Calculated properties

HSE06 predicts that Ba2Mg4BiSb3 in P-3m1 has a computed VBM–CBM gap of 1.28 eV. HSE06 gives Ga3Si6P3N16 in P1 a computed VBM–CBM gap of 5.83 eV. r2SCAN predicts that BaYb3O4 in R-3m has a computed VBM–CBM gap of 0.00 eV. r2SCAN predicts that PtSnS in P213 has a computed VBM–CBM gap of 0.86 eV. HSE06 gives AlPS4 in P-42c a computed VBM–CBM gap of 3.73 eV. r²SCANh gives Ca2Mg3WC4 in P-3m1 a computed VBM–CBM gap of 1.11 eV. HSE06 gives Cd4SiAs4 in P21 a computed VBM–CBM gap of 0.46 eV. HSE06 predicts that Na2In2Bi2Sb5As in Pm has a computed VBM–CBM gap of 0.30 eV. HSE06 gives NaNbSiO5 in Pnma a computed VBM–CBM gap of 4.85 eV. r2SCAN gives AgPdO3 in Cmmm a computed VBM–CBM gap of 0.00 eV. r2SCAN gives alpha-SnO in P4/nmm a computed VBM–CBM gap of 0.36 eV. When it is measured, the band gap is 0.7 eV. r2SCAN predicts that Ti3Al7C2 in P-3m1 has a computed VBM–CBM gap of 0.00 eV. HSE06+D3 predicts that C6Cl6 in P21/c has a computed VBM–CBM gap of 4.54 eV. HSE06 gives Zn2BiSb3 in P21/c a computed VBM–CBM gap of 0.76 eV. r2SCAN gives Pd5Zn2In2 in P4/mmm a computed VBM–CBM gap of 0.00 eV. DD-r²SCANH with spin-orbit coupling gives CsAsTeO6 in P312 a computed VBM–CBM gap of 6.75 eV.